DFT results

α-cristobalite SiO2(101) with 4.9 Q3 silanols (single Si-OH) per nm², reaction O-VOCl2* + NH3 → O-VOCl(NH2)* + HCl (co-reactant's ligand exchange; following O-H* + VOCl3 → O-VOCl2* + HCl; the grafted V is bonded to one O of the surface), 1.63 nm² simulation cell by r²SCAN+rVV10 => length of the new V-N bond in the product 1.83 Å, length of the new H-O bond in the product 0.97 Å